magnesium metavanadate [C2/c, #15] was studied in DFT-r2SCAN, where its bulk over shear modulus equals 1.77, its longitudinal sound speed equals 5.87 km/s, its transverse sound speed equals 3.33 km/s, its mean sound speed equals 3.70 km/s, its Debye temperature equals 463 K and its minimum lattice thermal conductivity equals 1.2 W/(m K).
Mg6NiAg5 [Immm] was studied in DFT-r2SCAN (remark: metallic, and in good metals electrons carry most of the heat), where its bulk over shear modulus equals 2.29, its longitudinal sound speed equals 4.43 km/s, its transverse sound speed equals 2.33 km/s, its mean sound speed equals 2.60 km/s, its Debye temperature equals 299 K and its minimum lattice thermal conductivity equals 0.76 W/(m K).
Ca1 H2 O12 P4 [P21/c, #14] was studied in DFT-r2SCAN, where its bulk over shear modulus equals 1.55, its longitudinal sound speed equals 5.31 km/s, its transverse sound speed equals 3.13 km/s, its mean sound speed equals 3.47 km/s, its Debye temperature equals 441 K and its minimum lattice thermal conductivity equals 1.2 W/(m K).
Within r2SCAN+U, Fe1 O11 P3 Si1 [R-3c, #167] is found to have a bulk over shear modulus of 1.34, a longitudinal sound speed of 5.96 km/s, a transverse sound speed of 3.64 km/s, a mean sound speed of 4.02 km/s, a Debye temperature of 519 K and a minimum lattice thermal conductivity of 1.4 W/(m K).
Al1 Ba2 S4 [P-1, #2] was studied in r2SCAN+rVV10, where its bulk over shear modulus equals 2.11, its longitudinal sound speed equals 4.24 km/s, its transverse sound speed equals 2.28 km/s, its mean sound speed equals 2.55 km/s, its Debye temperature equals 253 K and its minimum lattice thermal conductivity equals 0.54 W/(m K).
Within DFT-r2SCAN, Mg2PdGa [P63/mmc] (remark: metallic, and in good metals electrons carry most of the heat) is found to have a bulk over shear modulus of 1.83, a longitudinal sound speed of 5.17 km/s, a transverse sound speed of 2.91 km/s, a mean sound speed of 3.23 km/s, a Debye temperature of 368 K and a minimum lattice thermal conductivity of 0.89 W/(m K).
ThAu2Si2 [I4/mmm] was studied in DFT-r2SCAN (remark: metallic, and in good metals electrons carry most of the heat), where its bulk over shear modulus equals 2.66, its longitudinal sound speed equals 4.17 km/s, its transverse sound speed equals 2.09 km/s, its mean sound speed equals 2.34 km/s, its Debye temperature equals 260 K and its minimum lattice thermal conductivity equals 0.65 W/(m K).
Within r2SCAN+rVV10, ordered AgInTe0.5S1.5 [C2, #5] is found to have a bulk over shear modulus of 4.13, a longitudinal sound speed of 3.71 km/s, a transverse sound speed of 1.59 km/s, a mean sound speed of 1.79 km/s, a Debye temperature of 180 K and a minimum lattice thermal conductivity of 0.43 W/(m K).